Calculated properties

r2SCAN shifted to the HSE06 gap gives Dy2CuGe4O12 in P-1 (remark: 4f levels left out) a direct optical absorption onset E_onset at 1 μm⁻¹ of 5.33 eV, a calculated absorption edge offset above Eg of 1.04 eV, a direct optical absorption onset E_onset at 10 μm⁻¹ of 5.88 eV, an α_direct at λ = 589 nm of 0.00 per μm and a maximum theoretical PV efficiency for a 0.5-micrometer-thick absorber (direct absorption only) of 0.0 %.
r2SCAN+rVV10 predicts that C6H4BrHgNO2 in C2/c has an average atomic basin volume of nitrogen from Bader analysis of 12.7 Å3, an average atomic basin volume of hydrogen from Bader analysis of 5.8 Å3, an average atomic basin volume of mercury from Bader analysis of 22.8 Å3, an average atomic basin volume of carbon from Bader analysis of 9.0 Å3, an average atomic basin volume of oxygen from Bader analysis of 16.7 Å3 and an average atomic basin volume of bromine from Bader analysis of 35.7 Å3.
DFT (r2SCAN) gives Ca2Ni3Pt in R-3m a 11 component of the elastic stiffness tensor in Voigt notation of 178 GPa, a 12 component of the elastic stiffness tensor in Voigt notation of 75.4 GPa, a 13 component of the elastic stiffness tensor in Voigt notation of 79.7 GPa, a 33 component of the elastic stiffness tensor in Voigt notation of 189 GPa, a 44 component of the elastic stiffness tensor in Voigt notation of 51.0 GPa and a 14 component of the elastic stiffness tensor in Voigt notation of 10.2 GPa.
r2SCAN+rVV10 predicts that rhombohedral Lu2CBr2 in R-3m has an average net Bader charge per Lu atom of 1.85 e, an average net Bader charge per C atom of -2.29 e and an average net Bader charge per Br atom of -0.71 e.
hybrid DFT (HSE06) predicts that rhombohedral PbCo3(CO3)4 in R32 has a calculated smallest direct gap of 4.49 eV and a calculated Eg (with SOC) of 4.43 eV.
r2SCAN+rVV10 shifted to the HSE06 gap gives alpha-BiBr in C2/m a calculated absorption edge offset above Eg of 0.12 eV, a direct optical absorption onset E_onset at 10 μm⁻¹ of 2.41 eV, an α_direct at λ = 589 nm of 7.6 per μm and a maximum theoretical PV efficiency for a 0.5-micrometer-thick absorber (direct absorption only) of 28.4 %.
r2SCAN+rVV10 predicts that monoclinic CsLiGaI3 in P21/m has a NN Li–I separation of 2.71 Å, a NN Ga–I separation of 3.09 Å and a NN Cs–I separation of 3.79 Å.
DFT (r2SCAN) predicts that hexagonal Mg3RhIn3Ge2 in P-62m has an average atomic basin volume of magnesium from Bader analysis of 7.1 Å3, an average atomic basin volume of rhodium from Bader analysis of 26.1 Å3, an average atomic basin volume of indium from Bader analysis of 23.0 Å3 and an average atomic basin volume of germanium from Bader analysis of 32.9 Å3.
DFT (r2SCAN) gives Ba5PdAg2 in C2/c a 46 component of the elastic stiffness tensor in Voigt notation of -0.7 GPa.
DFT (r2SCAN) gives monoclinic Zr3C2O in C2/m a real relative permittivity (n² − k²) at 633 nm of -4.0 and an imaginary part of the relative permittivity at 633 nm of 5.9.
DFT (r2SCAN) predicts that Sr6CuRu2O12 in C2/m has an electron effective mass for density of states calculations of 26 m_e, an effective density of states at the conduction band edge at 300 K of 3.4e+21 cm⁻³, a splitting between the lowest CB and the next like-spin CB of 0.00 eV, an effective mass (holes) of 4.3 m_e, a hole density-of-states effective mass of 7.0 m_e and a Nv at 300 K of 4.6e+20 cm⁻³.
DFT (r2SCAN) gives the 119Sn Mössbauer spectrum of tetragonal La6CoNiSn2 in I4/mmm a Sn isomer shift relative to CaSnO3 or SnO2 of 1.82 mm/s, a quadrupolar splitting for Sn of -0.10 mm/s, a zz component of the Sn electric-field-gradient tensor in its principal axis system of 1.23 ×10²¹ V/m² and an EFG asymmetry (Sn) of 0.00.
r2SCAN+rVV10 shifted to the HSE06 gap gives K3Sr2PaTe6 in C2/m a calculated absorption edge offset above Eg of 0.20 eV, a direct optical absorption onset E_onset at 10 μm⁻¹ of 2.62 eV, an α_direct at λ = 589 nm of 0.00 per μm and a maximum theoretical PV efficiency for a 0.5-micrometer-thick absorber (direct absorption only) of 13.0 %.
r2SCAN+rVV10 predicts that rhombohedral Cs6PaO6 in R-3 has a zz component of the Cs electric-field-gradient tensor in its principal axis system of -18.0 ×10²¹ V/m², an EFG asymmetry (Cs) of 0.71, an absolute value of eQV_zz/h at the cesium nucleus of 1.49 MHz, a highest nuclear quadrupole resonance frequency of cesium of 0.302 MHz, a zz component of the O electric-field-gradient tensor in its principal axis system of 3.13 ×10²¹ V/m² and an EFG asymmetry (O) of 0.18.
DFT (r2SCAN) predicts that monoclinic Sc3Ni4Al2 in C2/m has a 46 component of the elastic stiffness tensor in Voigt notation of 11.7 GPa.
DFT (r2SCAN) predicts that Mg3Pd3In2 in Immm has a spectral width of the indefinite-permittivity range of 0.00 eV and a ⟨ε2^inter⟩ (800–2500 nm) of 45.